Crystal & Symmetry & Case & Theory & Remark & Result \\
\hline
tetragonal Au7 Ge2 In1 & I4/mmm & (100) face, 6.5 Å film & MACE-MPA-0 (machine-learned potential) & doubtful: the cell's symmetry or starting geometry may have kept it from a lower structure & γ_surf 0.6 J/m^2 \\
cubic Al1 Cu7 & Fm-3m & neutral interstitial hydrogen, 32-atom cell & r2SCAN & - & largest host-atom relaxation distance 0.042 Å \\
orthorhombic As1 Cd1 P1 Si1 & I2_12_12_1 & - & LDA & doubtful: it includes the strain energy of another functional's geometry & formation energy from the elements -0.1 eV/atom \\
Sc6PtSeS & P-6 & - & PBEsol & - & electronic DOS in a window of about ±0.4 eV centered on the Fermi energy 1.062 states/eV per atom; Hill-averaged shear modulus G_H 39.62 GPa; VRH Young's modulus 103.6 GPa; highest Γ-point phonon frequency of the simulation cell 283.1 1/cm; energy relative to the composition-weighted average of Sc6PtSe2 and Sc6PtS2 in their P-62m forms 1.421 meV per atom; Voigt-Reuss-Hill Poisson ratio ν_VRH 0.307 \\
hexagonal Cr6 Ge6 Nb1 & P6/mmm & - & SCAN & doubtful: it includes the strain energy of another functional's geometry & formation energy from the elements -0.1 eV/atom \\
monoclinic Hf3 S4 Te2 & C2/m & - & rev-vdW-DF2 & - & mean atomic volume 26 Å³/atom \\
tetragonal As1 Li2 Se4 Tl1 & I-42m & - & LDA & - & direction-averaged hole mass m_h (harmonic mean) 0.389 m_0; Hill-averaged shear modulus G_H 9.20 GPa; VRH Young's modulus 25.25 GPa; single-crystal elastic constant C11 62.72 GPa; single-crystal elastic constant C12 35.28 GPa; single-crystal elastic constant C13 20.11 GPa \\
tetragonal Cu1 Mn1 Te2 & P-4m2 & - & LDA & doubtful: it includes the strain energy of another functional's geometry & formation energy from the elements 0.2 eV/atom \\
tetragonal Bi2 Cl1 Eu1 O4 & P4/mmm & selenium-on-chlorine substitution, 1 in 4 & PET-OMat-S (machine-learned potential) & - & substitution energy 2.6 eV \\
Zr5RuFe4 & P4/mmm & (101) surface, 12.4 Å film & r2SCAN & - & net magnetic moment μ 0.5 Bohr magnetons per atom \\
HfTa3C2 & P-3m1 & Na substituting for Hf, 25% Na & r2SCAN & - & electronic DOS in a window of about ±0.4 eV centered on the Fermi energy 0.499 states/eV per atom \\
Cu2ZnSiSe3Te & Cm & Mg substituting for Cu, 1 in 8 & SevenNet-l3i5 (machine-learned potential) & - & substitution energy -1.3 eV \\
tetragonal Cu1 Pd1 Zn2 & P4/mmm & - & LDA & - & electronic DOS in a window of about ±0.4 eV centered on the Fermi energy 0.332 states/eV per atom \\
tetragonal Au3 In4 Sn2 & I-4m2 & - & PET-OMat-S (machine-learned potential) & - & min. optical phonon freq. at Γ (imag. as negative) 34.68 1/cm \\
hexagonal FeGe & P6/mmm & Cr substituting for Fe, 1 in 18 & r2SCAN & doubtful & total magnetic moment per cell 38.74 μB \\
tetragonal Ca4 Cs1 K2 Rb1 Sb4 & I4mm & - & PET-OMat-S (machine-learned potential) & - & formation energy from the elements -0.8 eV/atom \\